Calculated properties

crystal, symmetry, system, functional, remark, result
InAuPt₂, P4/mmm, Mössbauer signal from 197Au nuclei, DFT (r2SCAN), -, quadrupole splitting (QS) at the Au site -1.56 mm/s; Vzz at the Au nucleus -14.7 ×10²¹ V/m²; (Vxx − Vyy)/Vzz at the Au site 0.00
Ti₃O₃N₂, Cmcm, "antisite oxygen on the nitrogen sublattice (O_N), at the chemical potentials of the host's decomposition phases", r²SCAN with HSE06 band edges, further charges may be stable, defect formation energy at the valence band maximum (q = +1) -2.17 eV; defect formation energy at the valence band maximum (q = 0) 0.55 eV